Computed values

Crystal	Symmetry	Case	Functional	Remark	Result
orthorhombic Ru3Ir	Pmm2, no. 25	(001)-plane biaxial strain: +4.5%, cell clamped out of plane	DFT (PBEsol)	-	density of states within about 0.2 eV of the Fermi energy 0.998 states/eV per atom
orthorhombic WTiO4	Cmmm, no. 65	ε_biax = +2% in the (010) plane	DFT-LDA	-	density of states within about 0.2 eV of the Fermi energy 0.681 states/eV per atom
orthorhombic Hf2Ti3N5	Immm, no. 71	ε_biax = -0.8% in the (001) plane	DFT (PBEsol)	-	density of states within about 0.2 eV of the Fermi energy 0.357 states/eV per atom; E(ε) − E(0) 2.344 meV atom⁻¹; mean biaxial stress (tension positive) -4.747 GPa
trigonal Cd2FeClBr5	P3m1, no. 156	ε_biax = -1.5% in the (0001) plane	rVV10	-	density of states within about 0.2 eV of the Fermi energy 0.377 states/eV per atom; degree of spin polarisation around E_F -100 %; maximum local spin moment 3.483 Bohr magnetons; E(ε) − E(0) 2.441 meV atom⁻¹; mean biaxial stress (tension positive) -1.003 GPa
rocksalt tantalum carbide	-	+3% strain applied along the [001] axis	revPBE	-	density of states within about 0.2 eV of the Fermi energy 0.335 states/eV per atom; avg. Fermi velocity v_F 9.145 10⁵ m/s; uniaxial stress σ (positive in tension) 17.45 GPa
trigonal C5Si3	P3m1, no. 156	-	r2SCAN meta-GGA	-	density of states within about 0.2 eV of the Fermi energy 0.166 states/eV per atom
orthorhombic HfV3Si4	Pmm2, no. 25	ε_biax = +2% in the (100) plane	r2SCAN meta-GGA	-	density of states within about 0.2 eV of the Fermi energy 0.589 states/eV per atom
RuSi	P63/mmc	at 4.5 GPa	DFT (PBEsol)	-	density of states within about 0.2 eV of the Fermi energy 0.507 states/eV per atom
tetragonal Zr2PtCu	P4/mmm, no. 123	-	r2SCAN meta-GGA	-	density of states within about 0.2 eV of the Fermi energy 0.839 states/eV per atom; avg. Fermi velocity v_F 3.865 10⁵ m/s
Nb2SSeTe2	P3m1	-	r2SCAN meta-GGA	-	density of states within about 0.2 eV of the Fermi energy 1.004 states/eV per atom
Ta2WMo2C5	P3m1	+1% biaxial strain in the (0001) plane	DFT (PBEsol)	-	density of states within about 0.2 eV of the Fermi energy 0.414 states/eV per atom; E(ε) − E(0) 4.338 meV atom⁻¹; mean biaxial stress (tension positive) 7.252 GPa
monoclinic TiMoNb3Ru5	Pm, no. 6	+1% strain applied along the [100] axis	r2SCAN meta-GGA	-	density of states within about 0.2 eV of the Fermi energy 0.641 states/eV per atom
AgInSn	Cm	-1% biaxial strain in the (010) plane	DFT (PBE)	-	density of states within about 0.2 eV of the Fermi energy 0.419 states/eV per atom; mean biaxial stress (tension positive) -0.693 GPa
tetragonal PtAs2 (platinum diarsenide)	I4/mmm, no. 139	-	rSCAN	-	density of states within about 0.2 eV of the Fermi energy 0.425 states/eV per atom; avg. Fermi velocity v_F 7.197 10⁵ m/s
tetragonal Zr2W3N5	I4/mmm, no. 139	-	r2SCAN meta-GGA	-	density of states within about 0.2 eV of the Fermi energy 0.534 states/eV per atom
WNi2Cu	Fm-3m	-	DFT-LDA	-	density of states within about 0.2 eV of the Fermi energy 0.872 states/eV per atom; avg. Fermi velocity v_F 2.438 10⁵ m/s
Mo2PS2	R-3m	at 4.5 GPa	DFT-LDA	-	density of states within about 0.2 eV of the Fermi energy 0.646 states/eV per atom
Ga5PAs2Sb2	R3m	-	DFT (PBE)	doubtful	density of states within about 0.2 eV of the Fermi energy 0.033 states/eV per atom
orthorhombic CuGeSSe	Pmn2_1, no. 31	-	RPBE	-	density of states within about 0.2 eV of the Fermi energy 0.443 states/eV per atom
rhombohedral InTaO2	R-3m, no. 166	5 GPa	DFT (PBE)	-	density of states within about 0.2 eV of the Fermi energy 0.365 states/eV per atom; avg. Fermi velocity v_F 6.680 10⁵ m/s
tetragonal Cd2SSe	P4/mmm, no. 123	ε_biax = +1% in the (001) plane	DFT (PBEsol)	doubtful	density of states within about 0.2 eV of the Fermi energy 0.118 states/eV per atom
fluorite-type CoSi2	Fm-3m	-2.25% biaxial strain in the (111) plane	DFT (PBE)	-	density of states within about 0.2 eV of the Fermi energy 0.345 states/eV per atom; avg. Fermi velocity v_F 7.348 10⁵ m/s; E(ε) − E(0) 13.62 meV atom⁻¹; mean biaxial stress (tension positive) -7.401 GPa
GaAl3As4	P-3m1	-	r2SCAN+rVV10	-	density of states within about 0.2 eV of the Fermi energy 0.254 states/eV per atom
orthorhombic TiTaSi4	F222, no. 22	ε_biax = +2% in the (010) plane	DFT-LDA	-	density of states within about 0.2 eV of the Fermi energy 0.271 states/eV per atom; E(ε) − E(0) 16.69 meV atom⁻¹; mean biaxial stress (tension positive) 9.311 GPa